C_i diffusion in orthorhombic Si2N2O (q=0) was studied in hybrid DFT (HSE06) (remark: At the highest saddle the closed shell isn't the lowest electronic state; this method missed its lab check), where its 3D migration barrier equals 3.64 eV.
V migration by the interstitial mechanism in GaSb [F-43m] (zinc-blende, charge +1, unpaired electrons: 4) was studied in DFT (r2SCAN) (remark: In r2SCAN, at the lowest form, a mostly filled level lies 0.12 eV above the host's conduction edge, so with that method's gap the defect may not hold this charge there), where its 3D migration barrier equals 0.73 eV.
Within hybrid DFT (HSE06), Ga_i diffusion in aluminum arsenide AlAs (q=+1) is found to have a 3D migration barrier of 1.36 eV.
Fe_i diffusion in β-Ga2O3 (q=+2, unpaired electrons: 4) was studied in RPA+ on HSE06's orbitals (remark: In earlier runs, with structures that HSE06 relaxed itself, its barrier was 0.40 eV, so r2SCAN's may not suit this or the later methods; this method missed its lab check), where its energy barrier to migration along [0 1 0] equals 0.10 eV.
Within HSE06 on a learned potential's paths, strontium vacancy migration in Sr3La(CN2)2F5 [Cm] (ion charge: 2, path: the easiest) is found to have a diffusion barrier of 0.79 eV.
Cl migration by the vacancy mechanism in KCl (rock-salt, charge +1) was studied in CCSD(T) embedded in RPA+, where its Em (shortest jump, 4.45 Å) equals 0.73 eV.
H_i diffusion in ordered crystalline InGaZnO4 (q=+1) was studied in CCSD(T) embedded in RPA+ (remark: this method missed its lab check), where its energy barrier to migration along [0 1 0] equals 0.43 eV.
Migration of the S_Si–V_Si pair in 4H-SiC (q=-2) was studied in CCSD(T) embedded in RPA+ (remark: The region's orbitals weren't clearly set apart from the rest in both structures, so the two regions may not be alike; this method missed its lab check), where its activation energy for migration in the (0 0 1) plane equals 4.73 eV.
Migration of the N_As–V_As pair in gallium arsenide GaAs (q=+1) was studied in DFT (r2SCAN), where its 3D migration barrier equals 2.67 eV and its highest solute-jump saddle-point energy Esp equals 2.67 eV.
H migration by the interstitial mechanism in La2O3 (hexagonal, charge +1) was studied in RPA+ on HSE06's orbitals (remark: this method missed its lab check), where its activation energy for migration in the (0 0 1) plane equals 0.48 eV.
Within DFT (r2SCAN), Co_i diffusion in ordered zinc-blende Si0.5Ge0.5 (q=+1, unpaired electrons: 2) is found to have a 3D migration barrier of 0.72 eV.
Within HSE06 on a learned potential's paths, O migration by the vacancy mechanism in PbZrO3 [Amm2] (charge: -2, path: the easiest) is found to have a diffusion barrier of 0.49 eV.